Calculated properties

rhombohedral ScIn3O6 (R3, No. 146) / GGA-PBE / shear modulus (Hill average) 62.05 GPa / Young's modulus (Hill average) 163.8 GPa / elastic constant C11 262.3 GPa / elastic constant C12 134.0 GPa / elastic constant C13 98.74 GPa
tetragonal Pb4Al2TaNbO12 (I4/mmm, No. 139) / MACE-MPA-0 (machine-learned potential) / shear modulus (Hill average) 93.64 GPa / Young's modulus (Hill average) 236.8 GPa / elastic constant C11 300.0 GPa / elastic constant C12 104.0 GPa / elastic constant C13 114.4 GPa / elastic constant C33 247.9 GPa
trigonal Cd8SSe4Te3 (P3m1, No. 156) / PET-OMAD-S (machine-learned potential) / shear modulus (Hill average) 14.11 GPa / Young's modulus (Hill average) 38.45 GPa / elastic constant C11 65.66 GPa / elastic constant C12 39.37 GPa / elastic constant C13 32.97 GPa / elastic constant C33 78.30 GPa
IrRu3Si4 (Pm) / MACE-MPA-0 (machine-learned potential) / shear modulus (Hill average) 119.2 GPa / Young's modulus (Hill average) 301.5 GPa
Hf3Zr3N4 (C2/m) / PET-OMAD-S (machine-learned potential) / shear modulus (Hill average) 99.62 GPa / Young's modulus (Hill average) 254.0 GPa / Poisson's ratio (Hill average) 0.275 / longitudinal speed of sound in a polycrystal 5.567 km/s / transverse speed of sound in a polycrystal 3.102 km/s / elastic Debye temperature 427.9 K
NaLiSc2S4 (P4/mmm) / PET-OMAD-S (machine-learned potential) / shear modulus (Hill average) 48.08 GPa / Young's modulus (Hill average) 119.0 GPa / elastic constant C11 147.6 GPa / elastic constant C12 31.65 GPa / elastic constant C13 27.03 GPa / elastic constant C33 223.7 GPa
monoclinic CuCo2InO4 (C2/m, No. 12) / PET-OMat-S (machine-learned potential) / shear modulus (Hill average) 65.01 GPa / Young's modulus (Hill average) 170.1 GPa / Poisson's ratio (Hill average) 0.308 / longitudinal speed of sound in a polycrystal 5.874 km/s / transverse speed of sound in a polycrystal 3.095 km/s / elastic Debye temperature 463.0 K
wurtzite aluminium phosphide / GFN1-xTB (tight binding) / shear modulus (Hill average) 37.04 GPa / Young's modulus (Hill average) 94.19 GPa / elastic constant C11 122.7 GPa / elastic constant C12 48.26 GPa / elastic constant C13 33.94 GPa / elastic constant C33 140.7 GPa
trigonal InAl2As3 (P3m1, No. 156) / DFT-LDA / shear modulus (Hill average) 35.68 GPa / Young's modulus (Hill average) 91.39 GPa / elastic constant C11 123.6 GPa / elastic constant C12 45.43 GPa / elastic constant C13 38.17 GPa
Ga3GdO6 (Cm) / MACE-MPA-0 (machine-learned potential) / shear modulus (Hill average) 40.44 GPa / Young's modulus (Hill average) 109.5 GPa
rhombohedral Pb4Sn3Se7 (R-3m, No. 166) / MACE-MPA-0 (machine-learned potential) / shear modulus (Hill average) 20.85 GPa / Young's modulus (Hill average) 54.16 GPa / elastic constant C11 72.06 GPa / elastic constant C12 26.64 GPa / elastic constant C13 36.62 GPa / elastic constant C33 60.16 GPa
Ta4VC5 (I4/mmm) / PET-OMAD-S (machine-learned potential) / shear modulus (Hill average) 165.2 GPa / Young's modulus (Hill average) 418.5 GPa / elastic constant C11 520.3 GPa / elastic constant C12 261.7 GPa / elastic constant C13 136.0 GPa / elastic constant C33 586.9 GPa
hexagonal IrCuAl6 (P-6m2, No. 187) / PET-OMat-S (machine-learned potential) / shear modulus (Hill average) 16.06 GPa / Young's modulus (Hill average) 46.04 GPa / elastic constant C11 149.0 GPa / elastic constant C12 145.1 GPa / elastic constant C13 59.18 GPa / elastic constant C33 211.4 GPa
orthorhombic NbTa2Si6 (C222, No. 21) / MACE-MPA-0 (machine-learned potential) / shear modulus (Hill average) 154.3 GPa / Young's modulus (Hill average) 383.1 GPa / Poisson's ratio (Hill average) 0.241 / longitudinal speed of sound in a polycrystal 7.557 km/s / transverse speed of sound in a polycrystal 4.415 km/s / elastic Debye temperature 597.5 K
orthorhombic Fe4Co2PtNi (Amm2, No. 38) / EAM (force field) (remark: doubtful: it relaxed to a cell whose proportions differ from the given one's by over 8%) / shear modulus (Hill average) 70.32 GPa / Young's modulus (Hill average) 188.6 GPa / Poisson's ratio (Hill average) 0.341 / longitudinal speed of sound in a polycrystal 5.197 km/s / transverse speed of sound in a polycrystal 2.553 km/s / elastic Debye temperature 378.7 K
K3AgCr2O8 (P-3m1) / PET-OMat-S+D3(BJ) (machine-learned potential) / shear modulus (Hill average) 12.37 GPa / Young's modulus (Hill average) 33.28 GPa / elastic constant C11 54.85 GPa / elastic constant C12 28.71 GPa / elastic constant C13 19.93 GPa / elastic constant C33 76.36 GPa